## (110)-oriented Al2Co5Ti3 surface (P4/mmm, #123), 8.2 Å thick film
r2SCAN+rVV10 results
remark: doubtful
mean density of states in a window of roughly ±0.2 eV centred on EF: 0.518 states/eV per atom
spin polarisation near the Fermi level: 11.28 %
largest atomic spin magnetic moment: 1.333 μ_B

## Rb4Hg2O (C2/m), (010) surface, 10.6 Å film
GGA-PBEsol results
mean density of states in a window of roughly ±0.2 eV centred on EF: 0.514 states/eV per atom

## La4YSe5 (I4/mmm), (110) surface, 11.9 Å film
r2SCAN+rVV10 results
mean density of states in a window of roughly ±0.2 eV centred on EF: 0.624 states/eV per atom

## Ba6IrPt (R-3)
HISS results
mean density of states in a window of roughly ±0.2 eV centred on EF: 0.815 states/eV per atom

## Co5NbSc4 (P4/mmm, #123)
HSE results
mean density of states in a window of roughly ±0.2 eV centred on EF: 0.368 states/eV per atom
spin polarisation near the Fermi level: 26.30 %
largest atomic spin magnetic moment: 1.671 μ_B

## (11-20)-oriented AgGe2La2Pd surface (P-6m2, #187), 8.8 Å thick film
r2SCAN+D3(BJ)+SOC results
mean density of states in a window of roughly ±0.2 eV centred on EF: 0.779 states/eV per atom

## Mo2Zn (P-3m1, #164)
MS1 results
mean density of states in a window of roughly ±0.2 eV centred on EF: 0.355 states/eV per atom
mean Fermi speed: 5.830 10⁵ m/s

## (11-20)-oriented Ca2In6Mg surface (P-3m1, #164), 9.6 Å thick film
HSE results
mean density of states in a window of roughly ±0.2 eV centred on EF: 0.460 states/eV per atom